First-principles data

formula & case & theory & remark & result \\
\hline
amorphous 1:3:6 indium-gallium-zinc oxide & Zn atom (bonded to 5 O; 3.27 Å from the defect) at interstitial H (charge +1; as a hydroxyl; nearest metals Ga at 2.4 Å, Zn at 2.6 Å, Zn at 2.6 Å, Ga at 2.8 Å and Zn at 3.1 Å) & r²SCAN & not checked against measurements; a learned potential made the glass; without the cell's charged background, about 0.2 eV higher per unit of positive charge; with the core hole its sign may differ & initial-state Zn 1s binding-energy shift (relative to its element's mean in the defect-free film) 0.15 eV; initial-state Zn 1s binding-energy shift (relative to the same atom without the defect) -0.02 eV \\
amorphous oxide of In and Zn in the atomic ratio 1:5 & Zn atom (bonded to 4 O; 2.37 Å from the defect) at interstitial H (charge -1; as a hydroxyl; nearest metals Zn at 2.4 Å, Zn at 2.4 Å, Zn at 2.7 Å, Zn at 2.7 Å and Zn at 3.0 Å) & r²SCAN & not checked against measurements; a learned potential made the glass; it may ionize in a larger cell; metals trap two of the electrons, and in HSE06 such forms are almost never as stable as charge +1; includes a lasting rearrangement of the glass; without the cell's charged background, about 0.2 eV higher per unit of positive charge; with the core hole its sign may differ & initial-state Zn 1s binding-energy shift (relative to its element's mean in the defect-free film) -0.02 eV; initial-state Zn 1s binding-energy shift (relative to the same atom without the defect) -0.10 eV \\
amorphous InGaZnO₄ & Zn atom (neighbours O at 1.86, 1.99, 2.13 and 2.20 Å; nearest metal Ga at 2.91 Å; 2.14 Å from the defect) at an O vacancy (charge +2; the missing O was bonded to 2 Ga and 1 Zn; nearest metals Zn at 2.1 Å, Ga at 2.4 Å, Zn at 2.9 Å, Ga at 2.9 Å and In at 3.1 Å) & r²SCAN & not checked against measurements; a learned potential made the glass; without the cell's charged background, about 0.2 eV higher per unit of positive charge; with the core hole its sign may differ & initial-state Zn 1s binding-energy shift (relative to its element's mean in the defect-free film) 0.45 eV; initial-state Zn 1s binding-energy shift (relative to the same atom without the defect) 0.90 eV \\
amorphous oxide of Ga and Zn in the atomic ratio 1:1 & Zn atom (bonded to 4 O; 2.90 Å from the defect) (the higher in shift of 2 such) at interstitial H (charge -1; as H on metal; nearest metals Zn at 1.6 Å, Zn at 1.8 Å, Ga at 2.8 Å, Zn at 2.9 Å and Zn at 2.9 Å) & r²SCAN & not checked against measurements; a learned potential made the glass; usually not the lowest form at this charge; without the cell's charged background, about 0.2 eV higher per unit of positive charge; with the core hole its sign may differ & initial-state Zn 1s binding-energy shift (relative to its element's mean in the defect-free film) 0.37 eV; initial-state Zn 1s binding-energy shift (relative to the same atom without the defect) 0.05 eV \\
amorphous oxide of In and Zn in the atomic ratio 1:3 & Zn atom (bonded to 4 O; 3.63 Å from the defect) at interstitial H (charge +1; as a hydroxyl; nearest metals Zn at 2.4 Å, Zn at 2.5 Å, In at 2.6 Å, In at 2.9 Å and Zn at 2.9 Å) & r²SCAN & not checked against measurements; a learned potential made the glass; includes a lasting rearrangement of the glass; without the cell's charged background, about 0.2 eV higher per unit of positive charge; with the core hole its sign may differ & initial-state Zn 1s binding-energy shift (relative to its element's mean in the defect-free film) -0.12 eV; initial-state Zn 1s binding-energy shift (relative to the same atom without the defect) 0.20 eV \\
amorphous 2:1:3 indium-gallium-zinc oxide & Zn atom (bonded to 4 O; 1.77 Å from the defect) at an O vacancy (charge +2; the missing O was bonded to 2 In and 2 Zn; nearest metals Zn at 1.8 Å, In at 2.6 Å, Zn at 2.6 Å, In at 2.7 Å and In at 3.4 Å) & r²SCAN & not checked against measurements; a learned potential made the glass; includes a lasting rearrangement of the glass; without the cell's charged background, about 0.2 eV higher per unit of positive charge; with the core hole its sign may differ & initial-state Zn 1s binding-energy shift (relative to its element's mean in the defect-free film) 0.23 eV; initial-state Zn 1s binding-energy shift (relative to the same atom without the defect) 0.03 eV \\
amorphous oxide of In and Zn in the atomic ratio 1:2 & Zn atom (bonded to 5 O; to 4 O without the defect; 3.85 Å from the defect) at an O vacancy (charge +2; the missing O was bonded to 1 In and 3 Zn; nearest metals Zn at 1.6 Å, Zn at 2.2 Å, Zn at 2.2 Å, In at 3.2 Å and In at 3.3 Å) & r²SCAN & not checked against measurements; a learned potential made the glass; includes a lasting rearrangement of the glass; without the cell's charged background, about 0.2 eV higher per unit of positive charge; with the core hole its sign may differ & initial-state Zn 1s binding-energy shift (relative to its element's mean in the defect-free film) -0.18 eV; initial-state Zn 1s binding-energy shift (relative to the same atom without the defect) 0.09 eV \\
amorphous Ga-Zn oxide (Ga:Zn = 1:5) & Zn atom (neighbours O at 1.86, 1.91 and 2.02 Å; nearest metal Ga at 2.92 Å), defect-free, quenched sample 4 & r²SCAN & not checked against measurements; a learned potential made the glass & initial-state Zn 1s binding-energy shift (relative to its element's mean in the defect-free film) 0.68 eV \\
amorphous Ga-Zn oxide (Ga:Zn = 1:2) & Zn atom (bonded to 4 O; 3.63 Å from the defect) at interstitial H (charge -1; as H on metal; nearest metals Ga at 1.6 Å, Ga at 2.4 Å, Zn at 3.0 Å, Zn at 3.2 Å and Zn at 3.3 Å) & r²SCAN & not checked against measurements; a learned potential made the glass; usually not the lowest form at this charge; includes a lasting rearrangement of the glass; without the cell's charged background, about 0.2 eV higher per unit of positive charge; with the core hole its sign may differ & initial-state Zn 1s binding-energy shift (relative to its element's mean in the defect-free film) -0.02 eV; initial-state Zn 1s binding-energy shift (relative to the same atom without the defect) 0.05 eV \\
amorphous 5:1:6 indium-gallium-zinc oxide & Zn atom (neighbours O at 1.84, 1.87 and 1.93 Å; nearest metal Zn at 3.01 Å; 2.29 Å from the defect) at an O vacancy (charge +2; the missing O was bonded to 4 Zn; nearest metals Zn at 2.0 Å, Zn at 2.1 Å, Zn at 2.1 Å, Zn at 2.3 Å and Ga at 3.3 Å) & r²SCAN & not checked against measurements; a learned potential made the glass; without the cell's charged background, about 0.2 eV higher per unit of positive charge; with the core hole its sign may differ & initial-state Zn 1s binding-energy shift (relative to its element's mean in the defect-free film) 1.33 eV; initial-state Zn 1s binding-energy shift (relative to the same atom without the defect) 1.28 eV \\